Simulation summary

the Sb-for-Si substitution at plane 5, site 4 (4-fold coordinated by Si) in a-Ti$_{0.50}$Si$_{0.50}$-on-Si contact sample 14 was studied in r²SCAN (VASP, relaxed), where its segregation energy relative to the bulk equals -0.439 eV, its shift in the Schottky barrier for electrons equals -0.657 eV and its dopant-induced volume change equals 7.57 Å^3. the Mo Σ5(310) grain boundary was studied in r2SCAN meta-GGA, where its grain boundary energy (GBE) equals 1.83 J m⁻², its GB expansion e$_{GB}$ equals 0.254 Å and its grain boundary specific resistivity equals 0.6398 fΩ m². Within ωB97M-V (Psi4), the AlF insertion step at the H$_{3}$Si–SiH$_{3}$ bond is found to have a ΔE$_{r}$ of -35.25 kJ/mol and a singlet–triplet splitting of the attacking species of 357.28 kJ/mol. Within PET-MAD (a learned potential), O$_{2}$ on clean Zn(0001) is found to have an E$_{act}$ (O$_{2}$ diss.) of 0.00 eV and a dissociative adsorption energy of O$_{2}$ of -5.55 eV. the Al(CH$_{3}$) insertion step at the H$_{3}$C–SiH$_{2}$Cl bond was studied in CCSD(T) (PySCF, basis: jun-cc-pV(T+d)Z), where its energy of the insertion transition state relative to the free reactants equals 114.90 kJ/mol, its ΔE$_{r}$ equals -94.08 kJ/mol and its singlet–triplet splitting of the attacking species equals 200.24 kJ/mol. oxygen on a monolayer of Pt on Au(111) was studied in RPA (GPAW), where its O adsorption energy at 1/4 ML coverage equals -1.60 eV, its oxygen adsorption energy for the coverage step from 1/4 to 1/2 ML equals -0.895 eV and its incremental adsorption energy of O from 1/2 to 1 ML coverage equals 0.279 eV. Tl hopping along O-Sc(for Si⁴⁺)-O at a Si(110)/SiO2 interface, model C (around 3: Si-O-Si 123° and 161°) was studied in PET-MAD (a learned potential), where its ΔE of the hop equals 1.19 eV and its migration energy barrier equals 3.33 eV. the As-for-Si substitution at plane 4, site 2 (4-fold coordinated by Si) in a-Co$_{0.50}$Si$_{0.50}$-on-Si contact sample 2 was studied in r²SCAN (VASP, relaxed), where its segregation energy relative to the bulk equals -0.634 eV, its shift in the Schottky barrier for electrons equals -0.842 eV and its dopant-induced volume change equals 2.50 Å^3. Within LDA (SIESTA, on a learned potential's structure, single-ζ), the S-doped Cu Σ9(221) grain boundary (small-volume substitutional site) is found to have a grain boundary specific resistivity of 0.6665 fΩ m². a (10-15) grain boundary in Ru was studied in r²SCAN (our DFT code, on a learned potential's structure), where its grain boundary specific resistivity equals 0.6924 fΩ m². chemisorbed O on 1 ML Pt/Ru(0001) after dosing 1 L of O$_{2}$ at 350 K was studied in kinetic Monte Carlo on r²SCAN (VASP), where its oxygen coverage θ$_{O}$ equals 0.00 ML. Within PET-MAD (a learned potential), the Cu Σ9(221) GB with two O interstitials (sites 1 and 2) and one substitutional O atom (compressed site) is found to have a ΔE$_{seg}$ per defect of -0.761 eV, a grain boundary energy (GBE) of -1.03 J m⁻² and a GB expansion e$_{GB}$ of 1.62 Å. Within PET-MAD (a learned potential), Sb hopping along Si¹⁺-O-Sn(for Si⁴⁺) at a Si(110)/SiO2 interface, model A (across 34: Si-O-Si 164°) at +0.7% strain is found to have an E$_{form}$ vs. the atom in crystalline Si of 2.94 eV and a ΔE of the hop of -1.49 eV. Within r²SCAN (VASP, relaxed), Se_Si at the a-Ti$_{0.50}$(Si,Ge)0.50/Si$_{0.5}$Ge$_{0.5}$ interface (wide sample 1, layer 3, site 1, nearest neighbors: 2 Ge, 2 Si) is found to have a segregation energy relative to the bulk of -0.855 eV, a shift in the Schottky barrier for electrons of -0.475 eV and a dopant-induced volume change of 5.80 Å^3. Within PET-MAD (a learned potential), a Σ9(114) grain boundary in Cu with C in hole 1 and C in hole 2 is found to have a ΔE$_{seg}$ per defect of -0.000131 eV, a grain boundary energy (GBE) of 0.685 J m⁻² and a GB expansion e$_{GB}$ of 0.564 Å. the insertion reaction SiHCl + H$_{3}$Si–F → H$_{3}$Si–SiHCl–F was studied in HSE06 (PySCF, basis: jul-cc-pV(Q+d)Z), where its BE of the complex equals 13.60 kJ/mol, its energy of the insertion transition state relative to the free reactants equals 13.41 kJ/mol and its ΔE$_{r}$ equals -200.33 kJ/mol.